DFT-r2SCAN predicts that the (110) facet of Heusler Cu2MnSn has a surface energy per unit area of 1.0 J/m2.
DFT-r2SCAN gives the (10-10) surface of 9R-BaRuO3 in R-3m a surface energy per unit area of 1.0 J/m2.
r2SCAN+rVV10 predicts that the (1-11) facet of Sr6Nb2O11 in P1 (remark: may be polar) has a surface energy per unit area of 1.3 J/m2.
DFT-r2SCAN gives the (01-1) facet of Ga2AlAsSe3 in P1 a surface energy per unit area of 0.5 J/m2.
DFT-r2SCAN gives the (211) facet of Cu2HfIn in Fm-3m a surface energy per unit area of 1.7 J/m2.
DFT-r2SCAN predicts that the (211) facet of Ta6Cu8Be15 in Fm-3m has a surface energy per unit area of 2.9 J/m2.
DFT-r2SCAN gives the (110) surface of Sr5Rh6O18 in Im-3 a surface energy per unit area of 0.8 J/m2.
DFT-r2SCAN predicts that the (100) facet of Sc2MoO6 in P42/mnm has a surface energy per unit area of 1.0 J/m2.
DFT-r2SCAN predicts that the (120) surface of Li2CdGeO4 in Pmn21 has a surface energy per unit area of 0.7 J/m2.
DFT-r2SCAN gives the (21-30) surface of Al4SiC4 in P63mc a surface energy per unit area of 2.0 J/m2.
DFT-r2SCAN gives the (001) surface of BaAg2F4 in I41/a a surface energy per unit area of 0.4 J/m2.
DFT-r2SCAN predicts that the (11-23) surface of Co4GaGe3 in R3 has a surface energy per unit area of 1.6 J/m2.
DFT-r2SCAN predicts that the (110) facet of Tb2Mg in I4/mmm has a surface energy per unit area of 1.0 J/m2.
r2SCAN+rVV10 gives the (112) facet of BaPb2Bi2 in I4/mmm a surface energy per unit area of 0.4 J/m2.
DFT-r2SCAN gives the (101) facet of K2ZnS2 in Ibam a surface energy per unit area of 0.4 J/m2.
DFT-r2SCAN predicts that the (010) facet of Fe8Al2Si in C2/m has a surface energy per unit area of 2.1 J/m2.
DFT-r2SCAN predicts that the (10-11) facet of LaPoF in P63/mmc has a surface energy per unit area of 0.5 J/m2.
DFT-r2SCAN gives the (111) facet of cubic InN a surface energy per unit area of 2.2 J/m2.
DFT-r2SCAN gives the (110) surface of MgSnAsP in I212121 a surface energy per unit area of 0.7 J/m2.
DFT-r2SCAN gives the (10-11) surface of Hf in P6/mmm a surface energy per unit area of 2.0 J/m2.
DFT-r2SCAN predicts that the (100) facet of Ti6Al2C in Fm-3m has a surface energy per unit area of 1.9 J/m2.
r2SCAN+rVV10 gives the (110) facet of In2Si2O7 in C2/m a surface energy per unit area of 1.2 J/m2.
DFT-r2SCAN gives the (110) surface of Mg2SiO4 in Fd-3m a surface energy per unit area of 1.9 J/m2.
DFT-r2SCAN gives the (110) facet of Pb2PtO6 in Pnnm a surface energy per unit area of 1.0 J/m2.